When ZrTiN2H2 (P4mm) is calculated with DFT-PBEsol (remark: without LO-TO splitting), the highest Γ-point phonon frequency is 1050 cm^-1. We ran r2SCAN-L on the Pt-Cu-Al compound PtCu<sub>6</sub>Al (#187) and found that its computed band-gap energy is 0.0 eV. When Cd<sub>3</sub>Zn<sub>5</sub>S<sub>6</sub>Te<sub>2</sub> (#156) (+0.8% biaxial strain parallel to (0001)) is calculated with DFT-HSE06, the computed band-gap energy is 1.2 eV. We ran DFT-PBEsol on calcium nitride chloride (Ca<sub>2</sub>NCl) (#166) (shear strain of +1.5% between the [1-100] and [11-20] directions) and found that its total (electronic + ionic) dielectric constant is 13. When the Pt-Co-Ni compound PtCo<sub>4</sub>Ni (#156) is calculated with DFT (LDA), the E<sub>form</sub> is 0.1 eV/atom. When Ti10Zn8InGa (I4/mmm) is calculated with PET-MAD-S 1.6 (machine-learned potential), the elastic stiffness constant C<sub>44</sub> is 83.86 GPa, the Poisson's ratio (Voigt–Reuss–Hill average) is 0.305, the polycrystalline longitudinal sound velocity is 5.132 km s⁻¹, the speed of sound (shear waves, polycrystal) is 2.718 km s⁻¹ and the Θ<sub>D</sub> (elastic) is 361.6 K. We ran vdW-DF2 on the barium magnesium oxide BaMg<sub>3</sub>O<sub>4</sub> (#65) and found that its effective mass of electrons is 0.27 m_e. When LuBiC<sub>3</sub>N<sub>6</sub> (#146) (-1% biaxial strain parallel to (0001)) is calculated with HLE16, the effective mass of electrons is 1.20 m_e. We ran DFT (LDA) on the Ni-Ag-Al compound NiAgAl<sub>2</sub> (#225) and found that its E<sub>form</sub> is -0.3 eV/atom. When In<sub>3</sub>GaN<sub>3</sub>Sb (#38) is calculated with MACE-MPA-0 (machine-learned potential), the Hill shear modulus is 26.96 GPa, the isotropic Young's modulus in the Voigt–Reuss–Hill (VRH) scheme is 72.54 GPa, the Poisson's ratio (Voigt–Reuss–Hill average) is 0.345, the polycrystalline longitudinal sound velocity is 4.243 km s⁻¹, the speed of sound (shear waves, polycrystal) is 2.063 km s⁻¹ and the Θ<sub>D</sub> (elastic) is 258.9 K. When GaAl<sub>4</sub>As<sub>2</sub>Sb<sub>3</sub> (#119) (-1.5% biaxial strain parallel to (001)) is calculated with AK13, the orientationally averaged effective hole mass (harmonic average) is 0.264 m_e. When Ti2I5Br (Amm2) is calculated with HSE06+D3, the a-axis length is 6.341 Å, the lattice parameter b is 12.78 Å, the c-axis lattice parameter is 7.183 Å, the density is 4.622 g/cm^3, the average nearest-neighbor distance ⟨d<sub>NN</sub>⟩ is 2.683 Å and the shortest bond length from Br to its first coordination sphere is 2.515 Å. When the potassium scandium indium bromide KScIn<sub>2</sub>Br<sub>6</sub> (#146) (ordering with R3 symmetry, 70% of pairs unlike) is calculated with DFT-r2SCAN, the V/N is 36 Å^3/atom. We ran DFT-r2SCAN on the Nb-Mo-Al compound Nb<sub>2</sub>MoAl (#221) and found that its density is 7.586 g/cm^3, its average nearest-neighbor distance ⟨d<sub>NN</sub>⟩ is 2.758 Å and its a-axis length is 6.466 Å. We ran DFT-r2SCAN on the hafnium zirconium titanium nitride Hf<sub>2</sub>ZrTiN<sub>4</sub> (#12) (+3% biaxial strain parallel to (100)) (remark: doubtful) and found that its strain energy is 29.89 meV atom⁻¹. We ran v2-sregTM on Y<sub>3</sub>RhAgPdGa<sub>3</sub> (#174) and found that its average DOS within approximately ±0.2 eV of the Fermi level is 0.806 states/eV per atom. We ran DFT-r2SCAN on the Co-Ni-In compound Co<sub>3</sub>NiIn<sub>12</sub> (#38) (at p = 6 GPa) and found that its average DOS within approximately ±0.4 eV of the Fermi level is 0.375 states/eV per atom. We ran DFT-PBEsol on the magnesium scandium telluride Mg<sub>3</sub>ScTe<sub>4</sub> (#65) and found that its E<sub>form</sub> is -0.9 eV/atom. We ran DFT-PBEsol on Li5SbO4 (C2/m) and found that its E<sub>form</sub> is -1.7 eV/atom. When the vanadium molybdenum niobium oxide VMo<sub>2</sub>NbO<sub>8</sub> (#10) is calculated with PET-MAD-S 1.6 (machine-learned potential), the Hill shear modulus is 114.3 GPa, the isotropic Young's modulus in the Voigt–Reuss–Hill (VRH) scheme is 294.8 GPa, the Poisson's ratio (Voigt–Reuss–Hill average) is 0.290, the polycrystalline longitudinal sound velocity is 8.070 km s⁻¹, the speed of sound (shear waves, polycrystal) is 4.389 km s⁻¹ and the Θ<sub>D</sub> (elastic) is 659.2 K. We ran HSE06+BSE on LiPO<sub>2</sub> (#11) and found that its binding energy E<sub>b</sub> of the lowest-energy direct exciton is 1.583 eV, its lowest bright exciton energy is 3.217 eV and its n<sub>BSE</sub>(589 nm) is 2.044. When the potassium ruthenium oxide KRuO<sub>3</sub> (#148) (+3% biaxial strain parallel to (0001)) is calculated with PBEsol+DMFT, the computed band-gap energy is 0.0 eV. We ran SevenNet-0 (machine-learned potential) on CaLaPTe (R3m) and found that its elastic stiffness constant C<sub>44</sub> is 29.61 GPa, its Poisson's ratio (Voigt–Reuss–Hill average) is 0.292, its polycrystalline longitudinal sound velocity is 4.282 km s⁻¹, its speed of sound (shear waves, polycrystal) is 2.322 km s⁻¹ and its Θ<sub>D</sub> (elastic) is 247.9 K. When the magnesium mercury zinc telluride MgHg<sub>2</sub>ZnTe<sub>4</sub> (#25) (-1% strain applied along the [001] axis) is calculated with DFT-PBEsol, the computed E<sub>g</sub> (direct) is 0.338 eV. We ran optB88-vdW+U on the manganese molybdenum oxide Mn<sub>3</sub>MoO<sub>6</sub> (#148) and found that its threshold energy for strong absorption (10 per micrometer) is 1.327 eV, its R at 589 nm is 20.14 %, its 589 nm refractive index is 2.228, its extinction coefficient k at 589 nm is 0.860, its 193 nm refractive index is 2.283 and its extinction coefficient k at 193 nm is 1.157. We ran DFT-r2SCAN on the sodium gold telluride NaAuTe<sub>2</sub> (#12) (-1% biaxial strain parallel to (001)) and found that its average DOS within approximately ±0.2 eV of the Fermi level is 0.161 states/eV per atom, its Fermi velocity averaged over the Fermi surface is 8.067 10⁵ m/s, its strain energy is 1.034 meV atom⁻¹ and its average in-plane stress (tensile positive) is -0.481 GPa. We ran DFT-r2SCAN on KCd2Zn2As3 (R-3m) and found that its computed E<sub>g</sub> (direct) is 0.267 eV. We ran DFT-PBEsol on rock-salt InSe (Fm-3m) (at 1.5 GPa) and found that its B<sub>0</sub> is 68 GPa. In experiments on InSe (rock-salt, Fm-3m), the bulk modulus is 51.2 GPa (high-pressure phase, extrapolated to zero pressure, powder XRD). We ran HSE06+D3 on C<sub>12</sub>H<sub>4</sub>F<sub>4</sub>Cl<sub>2</sub>Se<sub>2</sub> (#2) (-0.5% strain applied along the [010] axis) and found that its computed band-gap energy is 2.6 eV. We ran DFT-r2SCAN on Co<sub>2</sub>PdSiO<sub>4</sub> (#42) (-1.5% biaxial strain parallel to (001)) and found that its V/N is 12 Å^3/atom. We ran BLYP on indium gallium zinc oxide (InGaZnO<sub>4</sub>) (#160) and found that its orientationally averaged effective hole mass (harmonic average) is 0.956 m_e. We ran B1WC on AgCu<sub>2</sub>AsS<sub>4</sub> (#31) and found that its computed E<sub>g</sub> (direct) is 1.249 eV.